r2SCAN run on amorphous In-Ga-Zn-O (In:Ga:Zn = 1:3:6), O atom (bonded to 1 Ga and 2 Zn; 2.46 Å from the defect) at an O vacancy holding one H (charge +1; as H on metal; the missing O was bonded to 2 Ga and 2 Zn; nearest metals Zn at 1.8 Å, Ga at 1.9 Å, Ga at 2.4 Å, Zn at 2.4 Å and Ga at 3.5 Å) (remark: such values missed their lab check; a learned potential made the glass) finished: quadrupole coupling C_Q of ¹⁷O = 3.86 MHz, field-gradient asymmetry η = 0.77
r2SCAN run on amorphous In-Ga-Zn-O (In:Ga:Zn = 2:3:1), O atom (bonded to 3 Ga at 1.85 to 2.00 Å), no defects, quench #6 (remark: such values missed their lab check; a learned potential made the glass) finished: quadrupole coupling C_Q of ¹⁷O = 5.88 MHz, field-gradient asymmetry η = 0.17
HSE06 run on O vacancy with added NH near the interface of SiO2 on the polar faces of GaN, a-SiO2/GaN(0001) Ga-face, interface 1, 0.7 Å into the a-SiO2 (remark: one site in one model; this method missed its lab check) finished: transition level above valence band of GaN (+2/+1) = 0.05 eV, transition level above valence band of GaN (+1/0) = 0.17 eV
HSE06-D3(BJ)//r²SCAN+rVV10 with a ωB97M-V cluster correction run on bare α-quartz SiO2(0001), dangling bonds closed as Si–O–Si bridges, etch step (*O)3SiF + HF(g) + H2O(g) → (*O)2SiF2 + *OH + H2O(g) (HF breaking the Si-O back bond, with H2O as the proton's relay; once the site has reacted with 1 HF), A_cell = 1.44 nm² (remark: not checked against measurements; a better way to the gas may need less) finished: desorption energy of the gaseous product = 0.47 eV